| Compound | Space group | Case | Functional | Remark | Result |
|---|---|---|---|---|---|
| Sn2PdSrSi | I4mm, tetragonal | - | HSE12s | - | electronic density of states near the Fermi level (within about 0.2 eV) 0.236 states/eV per atom |
| HfZr3CN3 | Pmm2 | - | vdW-DF | doubtful: the k-mesh, or the interpolation on it, may be too coarse | electronic density of states near the Fermi level (within about 0.2 eV) 0.324 states/eV per atom |
| GaPt2Hf | P6_3/mmc, hexagonal | +1.5% (11-20) biaxial strain | SCAN | - | electronic density of states near the Fermi level (within about 0.2 eV) 0.362 states/eV per atom |
| PdCo4 | Immm, orthorhombic | - | r²SCAN | - | electronic density of states near the Fermi level (within about 0.2 eV) 0.753 states/eV per atom; spin polarization around the Fermi energy -67.77 %; largest local spin magnetic moment μ_spin 2.066 μB |
| L10 PtV | - | -1% (001) biaxial strain | HSE06 | - | electronic density of states near the Fermi level (within about 0.2 eV) 0.408 states/eV per atom; Fermi-surface average of vF 7.227 10⁵ m/s; total energy per atom referenced to zero strain 4.526 meV/atom; avg. in-plane stress (+ = tension) -5.888 GPa |
| B2 InPd | - | uniaxial [111] strain of +0.75% | r²SCAN | - | electronic density of states near the Fermi level (within about 0.2 eV) 0.311 states/eV per atom; Fermi-surface average of vF 11.13 10⁵ m/s; total energy per atom referenced to zero strain 0.264 meV/atom; stress along the uniaxial loading direction (positive for tension) 0.903 GPa |
| SnPtTe3S | P3m1, trigonal | uniaxial [11-20] strain of -1% | r2SCAN+D3(BJ) | - | electronic density of states near the Fermi level (within about 0.2 eV) 0.331 states/eV per atom; total energy per atom referenced to zero strain 0.417 meV/atom; stress along the uniaxial loading direction (positive for tension) -0.622 GPa |
| Pt2LaGe2 | I4/mmm, tetragonal | - | r²SCAN | - | electronic density of states near the Fermi level (within about 0.2 eV) 0.566 states/eV per atom; orientationally averaged unscreened plasma frequency 4.877 eV; basal-plane Drude plasma energy ħω_p 4.574 eV; Drude ħω_p (c-axis component) 5.433 eV; direction-averaged resistivity scaling figure of merit (ρ0λ) 13.71 10⁻¹⁶ Ω m²; resistivity–mean free path product in the basal plane 14.77 10⁻¹⁶ Ω m² |
| Ti2InAl | P4/mmm | - | HSE06 | - | electronic density of states near the Fermi level (within about 0.2 eV) 0.552 states/eV per atom; Fermi-surface average of vF 4.193 10⁵ m/s |
| CuNiIr | I4mm, tetragonal | external pressure of 10 GPa | HSE06 | - | electronic density of states near the Fermi level (within about 0.2 eV) 0.690 states/eV per atom; Fermi-surface average of vF 4.043 10⁵ m/s |
| CuScMg2 | F-43m, cubic | - | r2SCAN+SOC | - | electronic density of states near the Fermi level (within about 0.2 eV) 0.544 states/eV per atom; Fermi-surface average of vF 4.166 10⁵ m/s |
| AlFeCr2 | Pmmm, orthorhombic | +1.2% (001) biaxial strain | optB88-vdW+SOC | doubtful | electronic density of states near the Fermi level (within about 0.2 eV) 0.870 states/eV per atom; largest local spin magnetic moment μ_spin 1.403 μB; maximum absolute m_orb over all atomic sites 0.029 μB |
| GaZn3Ca | I4mm, tetragonal | in the SrZn3Ga lattice | HSE06 | - | electronic density of states near the Fermi level (within about 0.2 eV) 0.357 states/eV per atom |
| TiTa3Si2 | Fmm2 | +0.5% biaxial strain in the (001) plane | PBEsol | - | electronic density of states near the Fermi level (within about 0.2 eV) 0.614 states/eV per atom; total energy per atom referenced to zero strain 1.040 meV/atom; avg. in-plane stress (+ = tension) 2.045 GPa |
| Pd2TiLa | P4/mmm, tetragonal | - | BEEF-vdW | - | electronic density of states near the Fermi level (within about 0.2 eV) 1.070 states/eV per atom; Fermi-surface average of vF 3.147 10⁵ m/s |
| RuB2 | Pmmn | +0.5% biaxial strain in the (010) plane | MGGAC | - | electronic density of states near the Fermi level (within about 0.2 eV) 0.182 states/eV per atom |
| RhB | P-6m2, hexagonal | - | BLYP | - | electronic density of states near the Fermi level (within about 0.2 eV) 0.337 states/eV per atom; Fermi-surface average of vF 3.044 10⁵ m/s |
| alpha′-InAg3 | Pm-3m, cubic | - | PBEsol | - | electronic density of states near the Fermi level (within about 0.2 eV) 0.295 states/eV per atom; Fermi-surface average of vF 12.24 10⁵ m/s |
| RuTi2Nb | P4/mmm, tetragonal | - | HISS | - | electronic density of states near the Fermi level (within about 0.2 eV) 0.673 states/eV per atom; Fermi-surface average of vF 4.287 10⁵ m/s |
| GeHgSeTe | P-6m2, hexagonal | - | rVV10 | - | electronic density of states near the Fermi level (within about 0.2 eV) 0.085 states/eV per atom |
| TaPdGe2 | P4/nmm | on the lattice of TaCuGe2 | HSE06 | - | electronic density of states near the Fermi level (within about 0.2 eV) 0.378 states/eV per atom |
| NbRu5Si4 | P4/mmm | - | BEEF-vdW | doubtful | electronic density of states near the Fermi level (within about 0.2 eV) 0.369 states/eV per atom |
| In4NAs3 | P3m1, trigonal | - | PBEsol | - | electronic density of states near the Fermi level (within about 0.2 eV) 0.102 states/eV per atom |
| Cu3Nb | P6_3/mmc, hexagonal | - | WC | - | electronic density of states near the Fermi level (within about 0.2 eV) 0.948 states/eV per atom |
| Zr2Cd | P63/mmc | on the lattice of Zr2In | r²SCAN | - | electronic density of states near the Fermi level (within about 0.2 eV) 1.464 states/eV per atom; orientationally averaged unscreened plasma frequency 3.349 eV; basal-plane Drude plasma energy ħω_p 2.803 eV; Drude ħω_p (c-axis component) 4.235 eV; direction-averaged resistivity scaling figure of merit (ρ0λ) 12.10 10⁻¹⁶ Ω m²; resistivity–mean free path product in the basal plane 16.39 10⁻¹⁶ Ω m² |
| CuCaB | P-6m2, hexagonal | - | N12 | doubtful: it relaxed to a cell whose proportions differ from the given one's by over 8% | electronic density of states near the Fermi level (within about 0.2 eV) 0.632 states/eV per atom; Fermi-surface average of vF 5.677 10⁵ m/s; Voigt–Reuss–Hill shear modulus 21.88 GPa; polycrystalline Young's modulus (Hill) 60.01 GPa; C11 121.0 GPa; C12 93.15 GPa |
| V3In | Pm-3n | - | MS-PBEl | - | electronic density of states near the Fermi level (within about 0.2 eV) 1.276 states/eV per atom; spin polarization around the Fermi energy -55.55 %; largest local spin magnetic moment μ_spin 0.515 μB |
| L21 GaCo2Ta | - | -1.2% (001) biaxial strain | WC | - | electronic density of states near the Fermi level (within about 0.2 eV) 0.422 states/eV per atom; Fermi-surface average of vF 2.890 10⁵ m/s; spin polarization around the Fermi energy 13.66 %; largest local spin magnetic moment μ_spin 0.983 μB |
| SrCo3Ga2 | P6/mmm | on the lattice of SrIr3Ga2 | AM05 | - | electronic density of states near the Fermi level (within about 0.2 eV) 1.505 states/eV per atom; spin polarization around the Fermi energy -69.86 %; largest local spin magnetic moment μ_spin 0.968 μB |
| Sr2CaAl3 | P4/mmm | on the lattice of Sr2CaMg3 | LDA | - | electronic density of states near the Fermi level (within about 0.2 eV) 0.694 states/eV per atom |
| Au4Ti | I4/m, tetragonal | uniaxial [100] strain of +1.5% | r2SCAN+SOC | - | electronic density of states near the Fermi level (within about 0.2 eV) 0.596 states/eV per atom |
| RuTi4 | I4/m, tetragonal | - | SOGGA | - | electronic density of states near the Fermi level (within about 0.2 eV) 1.317 states/eV per atom |